Simulation summary

- bare In0.5Ga0.5As(110), etch step *Ga + *AsH2 + HCl(g) → *Ga-Cl + AsH3(g) (HCl turning AsH2 into AsH3, with its Cl going to Ga; once the site has reacted with 2 HCl), 1.46 nm² cell: r2SCAN+rVV10 (remark: the alloy is an ordered stand-in) interatomic distance between the newly bonded Ga and Cl atoms in the product 2.21 Å